Calculated properties

gas-phase reaction Ba(acac)2 → Ba(acac) + acac, acac: acetylacetonato by CCSD(T)//PBE0-D3(BJ) (remark: not checked against measurements) -> BDE_298 468.0 kJ/mol
ditungsten nitride (No. 141), aluminum atoms randomly occupying tungsten lattice sites, concentration 9% on the tungsten sublattice, 6.2 per 100 sites overall by PBEsol -> shortest Al–Al distance 2.77 Å, minimum Al–N nearest-neighbor distance 1.96 Å, minimum Al–W nearest-neighbor distance 2.62 Å, shortest N–N distance 2.75 Å, minimum N–W nearest-neighbor distance 2.05 Å, shortest W–W distance 2.60 Å
SiH2I2 adsorbed on α-cristobalite SiO2(101) with 4.9 Si-CH3 per nm², coverage 0.61 per nm², intact by r²SCAN+rVV10 -> deformation energy of the substrate 0.03 eV, E(adsorbate in adsorbed geometry) − E(relaxed free adsorbate) 0.00 eV, interaction energy between the deformed adsorbate and the deformed surface -0.41 eV, E_ads,nl (nonlocal dispersion part of the adsorption energy) -0.30 eV, change in zero-point vibrational energy on adsorption 0.01 eV, highest harmonic ν̃ of the adsorbate 2265 cm^-1
a-TiO2 slab with 4.1 surface OH per nm², MoCl5 adsorbed on a full inhibitor layer of acetic acid (bound by AcOH + OH* → C2H3O2* + H2O; 4.1 per nm²), less one molecule per cell,, 1.46 nm² periodic slab model by transition-state theory on HSE06-D3(BJ)//r²SCAN+rVV10 (remark: not checked against measurements; one patch of a glass that a learned potential made; with estimated vibrations) -> molecular desorption activation energy from the local Arrhenius slope at 400 °C 1.29 eV, log10[k_des,mol (s⁻¹)] at 250 °C 6.1, log10[k_des,mol (s⁻¹)] at 400 °C 8.9, log10[k_des,mol (s⁻¹)] at 550 °C 10.7